Simulation summary

HfNa₂PaTe₄ (P2/m) | r2SCAN+rVV10 | formation energy -1.0 eV/atom